According to DFT-r2SCAN, CeScGe in I4/mmm has an electrons per atom (filled shells, Ge 4s) of 1.4, a band centre from the Fermi level (filled shells, Ge 4s) of -8.27 eV, an electrons per atom (filled shells, Ge 4p) of 3.2 and a band centre from the Fermi level (filled shells, Ge 4p) of -2.06 eV.
According to r²SCAN+rVV10, C14H32I4P2Se2 in P-1 has an electrons per atom (filled shells, C 2p) of 3.3, an electrons per atom (filled shells, H 1s) of 0.7, a band centre from the valence band top (filled shells, H 1s) of -5.28 eV, an electrons per atom (filled shells, P 3p) of 2.7, an electrons per atom (filled shells, Se 4p) of 4.4 and a band centre from the valence band top (filled shells, Se 4p) of -2.14 eV.
According to DFT-r2SCAN, PdPtAgIn in F-43m has an electrons per atom (filled shells, In 5s) of 1.2, a band centre from the Fermi level (filled shells, In 5s) of -6.49 eV, an electrons per atom (filled shells, In 5p) of 2.2 and a band centre from the Fermi level (filled shells, In 5p) of -3.88 eV.
According to DFT-r2SCAN, ZnSiO3 in Ibam has an electrons per atom (filled shells, Zn 3d) of 9.9, a band centre from the valence band top (filled shells, Zn 3d) of -3.78 eV, an electrons per atom (filled shells, Si 3p) of 0.9, a band centre from the valence band top (filled shells, Si 3p) of -4.44 eV, an electrons per atom (filled shells, O 2p) of 5.3 and a band centre from the valence band top (filled shells, O 2p) of -2.73 eV.